orthorhombic MnCoSi (space group Pnma), +2% uniaxial strain along [010], other dimensions held
functional: TM
computed band-gap energy: 0.00 eV

Mg6Ba2Si2Ge (space group Amm2)
functional: HSEsol
computed band-gap energy: 0.00 eV

TaSrB4 (space group P6/mmm)
functional: HSE06
computed band-gap energy: 0.00 eV

NiLaO2 (space group P4/mmm)
functional: HSEsol
computed band-gap energy: 0.00 eV

FeBe5 (space group F-43m), -1.5% [001] uniaxial strain
functional: r2SCAN
computed band-gap energy: 0.00 eV

FeRh2Nb (space group P4/mmm)
functional: HSE06
computed band-gap energy: 0.00 eV

IrCuCs2Cl6 (space group Fm-3m)
functional: HSE06
computed band-gap energy: 2.01 eV

Hf5Se9Te (space group P3m1), (0001)-plane biaxial strain: +2%
functional: HSE06+D3(BJ)
computed band-gap energy: 0.31 eV

CaSiF6 (space group R-3)
functional: sX-LDA
computed band-gap energy: 10.28 eV

AuPtO2 (space group P2/m)
functional: HSE06
computed band-gap energy: 0.00 eV

Sn2Au3Ni3 (space group Pm), (001)-plane biaxial strain: +1.6%
functional: rSCAN
computed band-gap energy: 0.00 eV

Sc2GeSe4 (space group C2/m)
functional: HSE06
computed band-gap energy: 1.06 eV